Computed values

At the HSE06-D3(BJ)//r2SCAN+rVV10 with a ωB97M-V cluster correction level, the etch step (*NH)SiF3 + HF(g) + H2O(g) → *NH2 + H2O(g) + SiF4(g) (HF breaking the last Si-N back bond, with H2O as the proton's relay) on hydroxylated α-cristobalite SiO2(101) (4.9 OH/nm², single silanols) (1.63 nm² cell) (remark: not checked against measurements) shows a co-adsorption energy of the two reactant molecules (negative if bound) of -1.22 eV, a ΔE_rxn with reactants and products at infinite separation of -0.58 eV, a ΔE (separated reactants → adsorbed products) of -1.32 eV and an energy to remove the two co-adsorbed product molecules to the gas phase of 0.73 eV.

According to HSE06-D3(BJ)//r2SCAN+rVV10, the etch step (*Si)2SiF2 + HF(g) + H2O(g) → (*Si)SiF3 + *SiH + H2O(g) (HF breaking the Si-Si back bond, with H2O as the proton's relay; once the site has reacted with 1 HF) on Si(100)-(2×1), with one H on each dimer atom (1.18 nm² cell) (remark: not checked against measurements) has a co-adsorption energy of both molecules before reaction (negative if bound) of -0.73 eV, a ΔE (separated reactants → separated products) of -1.06 eV, a ΔE_rxn (separated reactants → adsorbed products, before desorption) of -1.15 eV and an E_des of the gaseous product of 0.09 eV.

According to RPBE//r2SCAN+rVV10, the etch step (*Ge)(*GeH)2GeH + H2O(g) + H2O(g) → (*GeH)2GeH(OH) + *GeH + H2O(g) (H2O breaking the Ge-Ge back bond, with a second H2O as the proton's relay) on hydrogen-terminated germanium (110) with one Ge-H bond per top-layer atom (1.36 nm² cell) (remark: not checked against measurements) has a co-adsorption energy of the two reactant molecules (negative if bound) of -0.09 eV, a ΔE_rxn with reactants and products at infinite separation of 0.80 eV, a reaction energy ΔE at the most favourable site found (isolated reactants to isolated products) of 0.69 eV, a ΔE (separated reactants → adsorbed products) of 1.15 eV and a desorption energy of the gas-phase product of -0.36 eV.

According to rev-vdW-DF2//r2SCAN+rVV10, the etch step (*N)3Si(NH2) + HF(g) + NH3(g) → (*N)3SiF + NH3(g) + NH3(g) (HF replacing NH2, with NH3 as the proton's relay) on non-crystalline Si3N4 with surface concentrations [NH2] = 4.3 nm⁻² and [NH] = 4.3 nm⁻² (at the Si that starts bonded to N at 1.72, N at 1.75, N at 1.77 and N at 1.77 Å, whose 1.72 Å bond breaks, 1.16 nm² cell) (remark: not checked against measurements; a lower adsorbed state, with the proton already passed, may exist; a proton is already shared or passed in the adsorbed state; one patch of a glass that a learned potential made; one site of one small amorphous model; the surface is metastable, as it has a lower form) has a co-adsorption energy of the two reactant molecules (negative if bound) of -1.48 eV.